DFT results

Formula, Symmetry, Case, Theory, Remark, Result
monoclinic zirconia, -, "Zr-site Os (Os_{Zr}), charge -1, spin 1/2, about C1 symmetry, nucleus: O with 3 Zr at 2.14 to 2.28 Å and 1 Os at 2.16 Å, 2.16 Å from the atom with the most spin", DD-PBE0 on HSE06 geometries, -, isotropic ¹⁷O hyperfine constant A_iso -8.60 MHz; anisotropic ¹⁷O hyperfine coupling constant b (A∥ = a + 2b) -3.95 MHz; C_Q(¹⁷O) -2.54 MHz; atomic spin population (Voronoi partitioning) 0.023 electrons
monoclinic hafnium oxide, -, "interstitial Li complexed with Hf-site In (Li_{i}–In_{Hf}), charge +1, spin 1/2, about C1 symmetry, nucleus: O with 3 Hf at 2.13 to 2.16 Å and 1 O at 2.33 Å, with the most spin", r2SCAN on HSE06 geometries, in a test radical the isotropic part was over 25% off the all-electron value, isotropic ¹⁷O hyperfine constant A_iso -70.6 MHz; anisotropic ¹⁷O hyperfine coupling constant b (A∥ = a + 2b) -69.9 MHz
θ-alumina, -, "Al-site Mg (Mg_{Al}), charge 0, spin 1/2, on the Al site with 6 O at a mean 1.93 Å, about C1 symmetry, nucleus: O with 3 Al at 1.76 to 1.90 Å, 2.94 Å from the atom with the most spin", r2SCAN on HSE06 geometries, "HSE06, which gave the structure, may spread the hole too far; in a test radical the isotropic part was over 25% off the all-electron value", isotropic ¹⁷O hyperfine constant A_iso -8.70 MHz; anisotropic ¹⁷O hyperfine coupling constant b (A∥ = a + 2b) -8.74 MHz
A-lanthanum oxide, -, "O self-interstitial complexed with La-site Si (O_{i}–Si_{La}), charge 0, spin 1/2, about C1 symmetry, nucleus: O with 1 O at 2.20 Å and 5 La at 2.49 to 2.84 Å, with the most spin", r2SCAN on HSE06 geometries, this charge is never the stable one; in a test radical the isotropic part was over 25% off the all-electron value, isotropic ¹⁷O hyperfine constant A_iso -107 MHz; anisotropic ¹⁷O hyperfine coupling constant b (A∥ = a + 2b) -80.1 MHz
HfZrO4, Pc, "Mg on Hf's site next to a vacancy of O, polar orthorhombic phase, Hf and Zr in alternate (001) planes, charge +1, spin 1/2, on the O site with 2 Hf and 1 Zr at a mean 2.11 Å, about C1 symmetry, nucleus: O with 2 Hf at 2.15 to 2.22 Å and 2 Zr at 2.20 to 2.22 Å, 2.73 Å from the atom with the most spin", PBEsol on HSE06 geometries, this charge is never the stable one, isotropic ¹⁷O hyperfine constant A_iso -0.04 MHz; anisotropic ¹⁷O hyperfine coupling constant b (A∥ = a + 2b) -3.42 MHz; C_Q(¹⁷O) -1.55 MHz; atomic spin population (Voronoi partitioning) 0.019 electrons
monoclinic gallium oxide, -, "Ga self-interstitial complexed with Ga-site Ca (Ga_{i}–Ca_{Ga}), charge +1, spin 1/2, on the Ga site with 6 O at a mean 2.00 Å, about C1 symmetry, nucleus: O with 4 Ga at 1.89 to 2.11 Å, 1.89 Å from the atom with the most spin", HSE06, this charge is never the stable one, isotropic ¹⁷O hyperfine constant A_iso -74.1 MHz; anisotropic ¹⁷O hyperfine coupling constant b (A∥ = a + 2b) -10.0 MHz; C_Q(¹⁷O) 1.85 MHz; η_Q 0.51; atomic spin population (Voronoi partitioning) 0.066 electrons; N_s↑ − N_s↓ in the atom's PAW sphere 0.008 electrons